Q: What does r2SCAN meta-GGA give for a zinc antisite on the gallium site next to a vacant gallium site in monoclinic InGaZnO4 (IGZO) [P2/m, no. 10] (long-range-ordered alloy) (remark: v_Ga(-2) can rearrange into a lower defect; v_Ga can rearrange into a lower defect)?
A: The complex binding energy (Zn_Ga^- + Va_Ga^2- → (Zn_Ga–Va_Ga)^3-, energy cost of separating the pair) is -0.58 eV.

Task: estimate the HSE06 hybrid DFT result for the (30-1) surface of Ag2B2SeS3 [C2] (ending in S over Ag2B2SeS, from the bulk band edges).
Answer: ionisation energy 6.04 eV

Q: What does r²SCAN with HSE06 band edges give for a vanadium-on-tin substitution in tetragonal Ag2MgSnS4 [P-42m, no. 111]?
A: The no-phonon line energy for electron trapping by the defect in charge state +1 is 0.95 eV, the dFC (electron capture, initial charge state +1) is 0.27 eV, the mean phonon energy Eph for capture of an electron by the +1 charge state is 42 meV, the lower limit on the Huang–Rhys factor for electron capture by a center of charge +1 is 6.4, the classical electron capture barrier for charge state +1 is 0.43 eV and the emission maximum assuming radiative electron capture by a center of charge +1 is 0.68 eV.

Q: What does r2SCAN meta-GGA give for the (111) surface of MgTiIrAl [F-43m] (ending in half a plane of Mg over Ti)?
A: The electron work function is 3.56 eV.